Simulation summary

## K₂PbSnO₃ (R3m)
PBE with spin-orbit coupling results
valley splitting of the valence edge in PBE: 0.000 meV